DFT results

compound & symmetry & system & method & remark & mean electron mass [m_e] & expt. \\
\hline
HfTi3Si2C6 & P3m1 & +0.8% uniaxial deformation along [11-20] & r²SCAN & doubtful & 0.77 & - \\
CsRbMg2SbP & P-3m1 & - & r²SCAN & - & 0.20 & - \\
CdZnSeTe & Pmm2 & - & GGA-PBEsol & - & 0.06 & - \\
GaAl5P4As2 & Cm & -1% equibiaxial strain in (001) & GGA-PBEsol & - & 0.40 & - \\
K2AcBiS4 & P2/m & on the lattice of K2AcBiSe4 & HSE & - & 0.37 & - \\
Al6P4SbAs & C222 & - & r²SCAN & doubtful & 0.32 & - \\
KMgCuTe2 & P2/c & - & HLE16 & - & 0.79 & - \\
CaSnSeO6 & P312 & - & TASK & - & 0.67 & - \\
MgSn2O3 & P4mm & - & rev-vdW-DF2 & - & 0.86 & - \\
C16H10ZnN4O2 & P-1 & at 4 GPa & N12 & doubtful & 5.52 & - \\
SrPtF6 & Fm-3m & +4.5% equibiaxial strain in (001) & LDA & doubtful & 1.54 & - \\
In2Al5P6As & R3m & - & r²SCAN & - & 0.34 & - \\
KLiCrO4 & I-4 & +2% biaxial strain in the (001) plane & MGGAC & - & 4.60 & - \\
chalcopyrite AgAlSe2 & I-42d & - & HSE & - & 0.16 & - \\
Na2O & P4_2/mnm & - & MN15-L & - & 0.31 & - \\
SO3 & P-42_1c & pressurized to 4 GPa & r²SCAN+rVV10 & - & 0.71 & - \\
SiN2 & Pa-3 & +2.4% uniaxial strain along [001] & LDA & doubtful & 0.66 & - \\
K5AgO2Se & P4/mmm & +2% uniaxial strain along [001], other dimensions held & HSE & - & 0.55 & - \\
K2PdH6 & Fm-3m & - & r²SCAN & - & 0.59 & - \\
BP & P42/mnm & - & GFN1-xTB (tight binding) & - & 0.75 & BP (zincblende, F-43m): electron mass 0.67 m_e (300 K) \\
SnGeSTe & Pm & - & HSE & - & 0.29 & - \\
Cs2ScI5 & P4/mmm & -1.5% uniaxial deformation along [001] & optB86b-vdW & doubtful & 2.88 & - \\
BaMg2Si2O7 & C2/c & +2% uniaxial deformation along [100] & AK13 & - & 0.54 & - \\
Sb3As5O14 & P-1 & - & r²SCAN & - & 1.15 & - \\
PO2 & Im-3 & - & TASK & doubtful & 8.74 & - \\
Cu2AuInTiSe4 & P-42m & - & r²SCAN & - & 0.79 & - \\
Pb2B2SiO7 & P-42_1m & - & GGA-PBEsol & - & 1.07 & - \\
Fr2PdF6 & Fm-3m & - & r²SCAN & - & 3.74 & - \\
C2H6N4Se2 & P2_1/c & - & HSE06+D3(BJ) & - & 3.12 & - \\
BaGeBr6 & Fm-3m & - & r²SCAN & - & 0.47 & - \\
C6H5I2N & P2_12_12_1 & - & PBEsol+D3 & - & 1.71 & - \\
pyrite-type GeN2 & Pa-3 & -0.5% equibiaxial strain in (001) & r²SCAN & - & 0.52 & - \\